Calculated properties

Within r2SCAN+rVV10 shifted to the HSE06 gap, TbTmGeCl2 [P3m1] is found to have a n∞ of 3.44, an optical permittivity ε_opt of 11.9, a 589 nm refractive index of 2.32, an optical anisotropy Δn in the long-wavelength limit of 1.132, a double refraction for 589 nm light of 0.971 and a direct-transition absorption onset at α = 1 × 10⁴ cm⁻¹ of 0.91 eV. La3Rh2Al4 [C2/m] was studied in DFT-r2SCAN, where its average Bader volume of La equals 24.2 Å³, its average Bader volume of Rh equals 29.9 Å³ and its average Bader volume of Al equals 18.4 Å³. Within DFT-r2SCAN, Ca2CoRh2Ir2B4 [Fmmm] is found to have a real part of the dielectric constant at a wavelength of 633 nm of 3.5 and an imaginary part of the dielectric function at 633 nm of 20. Within DFT-r2SCAN, Hf3CoN [Cmcm] is found to have an occupation n_5d per Hf atom of 2.9, an EF-referenced center of mass of the occupied Hf 5d partial DOS of -2.39 eV, an occupation n_3d per Co atom of 7.8, an EF-referenced center of mass of the occupied Co 3d partial DOS of -2.17 eV, an occupation n_2p per N atom of 4.1 and an EF-referenced center of mass of the occupied N 2p partial DOS of -5.10 eV. Within DFT-r2SCAN, TlAg2VS4 [I-42m] is found to have a hull distance of 27 meV per atom, a cohesive energy of 3.60 eV/atom, a density of 5.30 g/cc and a DFT+SOC formation energy of -0.539 eV/atom. RbAu(SO4)2 [P-1] was studied in DFT-r2SCAN, where its average net Bader charge per Rb atom equals 0.92 e, its average net Bader charge per Au atom equals 1.32 e, its average net Bader charge per S atom equals 4.01 e and its average net Bader charge per O atom equals -1.28 e. CoNb2O6 [P42/mnm] was studied in r2SCAN+U, where its formation energy per atom equals -2.64 eV/atom. Within DFT-r2SCAN, ScTiSnN [P6_3mc] is found to have a volume of 15.5 A^3/atom. AgHgPaBr6 [P-31c] was studied in r2SCAN+rVV10, where its zz component of the Ag electric-field-gradient tensor in its principal axis system equals 1.00 ×10²¹ V/m², its quadrupole asymmetry parameter for silver equals 0.00, its zz component of the Pa electric-field-gradient tensor in its principal axis system equals -8.64 ×10²¹ V/m², its quadrupole asymmetry parameter for protactinium equals 0.00, its zz component of the Br electric-field-gradient tensor in its principal axis system equals -10.7 ×10²¹ V/m² and its quadrupole asymmetry parameter for bromine equals 0.28. Sc2Rh3Al [Cmmm] was studied in DFT-r2SCAN, where its Drude plasma frequency equals 2.29 eV, its √⟨v_F²⟩ equals 4.40 ×10⁵ m/s, its λ × ρ0 equals 45.4 ×10⁻¹⁶ Ω m², its ħω_p,min equals 2.22 eV, its largest principal value of ωp equals 2.36 eV and its resistivity × MFP along the best axis equals 43.5 ×10⁻¹⁶ Ω m². Fr2CuScCl6 [Fm-3m] was studied in r2SCAN+rVV10, where its occupation n_3d per Cu atom equals 9.9, its Cu 3d-band center vs. VBM (occupied states) equals -0.42 eV, its occupation n_3d per Sc atom equals 1.5, its occupation n_3p per Cl atom equals 5.6 and its Cl 3p-band center vs. VBM (occupied states) equals -3.53 eV. Within DFT-r2SCAN, Ca2Hg [Pnma] is found to have a volume of 31.2 A^3/atom. Ti6Pt5Zn [C2/m] was studied in DFT-r2SCAN, where its average net Bader charge per Ti atom equals 1.35 e, its average net Bader charge per Pt atom equals -1.54 e and its average net Bader charge per Zn atom equals -0.39 e. Within DFT-r2SCAN, ordered SrPd2Sb1.5As0.5 [P-4m2] is found to have an Im ε_inter at ħω = 3 eV of 4.9 and an Im ε_inter at ħω = 5 eV of 7.1. Within DFT-r2SCAN, Fe4NiGe2 [R-3m] is found to have a formation energy per atom of -0.06 eV/atom. Within DFT-r2SCAN, Zr4Pd3Pt [Pm] is found to have a Drude plasma frequency of 2.92 eV, a √⟨v_F²⟩ of 2.97 ×10⁵ m/s, a λ × ρ0 of 18.5 ×10⁻¹⁶ Ω m², a ħω_p,min of 2.61 eV, a largest principal value of ωp of 3.26 eV and a resistivity × MFP along the best axis of 15.2 ×10⁻¹⁶ Ω m².